formula & system & method & remark & distance from Pb to its nearest neighbor [angstrom] \\
\hline
an extra Pb atom in hydrogenated amorphous silicon carbonitride (SiCN:H) with 39% H & charge +1, mean over cells' lowest sites & r²SCAN & this method missed its lab check; the glass is a bond-switching model; charge or spin leaves the guest in some cells & 2.42 \\